DFT results

Compound, Symmetry, Case, Theory, Remark, Work function φ [eV]
ZrTiN₂(001) surface, I4₁/amd, 4.4 Å film, SCAN+rVV10, -, 2.68
CoAuAgSn₂(112̄0) surface, P3m1, 8.7 Å film, HSE03, "doubtful: the cells may differ in a second way, such as a distortion that only some of them made, so their differences needn't come from the stated change", 4.31
Cd₄S₃Se(010) surface, C2/m, 5.8 Å film, r²SCAN, -, 4.99
Cu₅Zn₂Al(100) surface, I4/mmm, 7.4 Å film, LDA, -, 4.31